DFT results

| formula | space group | system | functional | remark | enthalpy of formation [eV atom⁻¹] |
|---|---|---|---|---|---|
| Ti3RhCo5Ir3 | P2/m | - | HSE06 | - | -0.26 |
| Hf5In | P-62m | - | BEEF-vdW | doubtful: it includes the strain energy of another functional's geometry | -0.04 |
| Zr3Ti2N5 | I4/mmm | - | r2SCAN | - | -1.88 |
| PdNiZnIn | F-43m, #216 | - | GAM | - | -0.38 |
| ordered Ta1.5Nb1.5In | I4mm, #107 | - | r2SCAN | - | -0.05 |
| VW8Mo4 | R-3m, #166 | - | PET-OMat-S (machine-learned potential) | - | -0.04 |
| HfVSnS6 | Cm | sheet, 1 layer | N12 | doubtful: it includes the strain energy of another functional's geometry | -0.79 |
| Co6Mg3Al2Si | Immm, #71 | - | r²SCAN+rVV10 | - | -0.15 |
| YAuCuIn | F-43m | - | HSE06 | doubtful: it includes the strain energy of another functional's geometry | -0.60 |
| BaMg2Sn2 | P4/nmm, #129 | - | r²SCAN+rVV10 | - | -0.60 |
| ordered Bi3Sb2Se0.5S0.5 | C2/m, #12 | - | PBEsol | - | -0.04 |
| NbFe2Te3 | P2_1/m, #11 | - | r²SCAN+rVV10 | doubtful: it includes the strain energy of another functional's geometry | -0.28 |
| ordered Ta0.5Nb1.5Ru3 | Amm2, #38 | - | r2SCAN | - | -0.22 |
| Al2S2Se | C2/m, #12 | - | SevenNet-l3i5+D3(BJ) (machine-learned potential) | - | -1.03 |
| Ag4Ga4Se3S5 | P1 | - | SevenNet-0 (machine-learned potential) | - | -0.49 |
| ordered Hf0.75Zr0.25InN2 | I4mm, #107 | - | PET-MAD-S 1.6 (machine-learned potential) | - | -0.87 |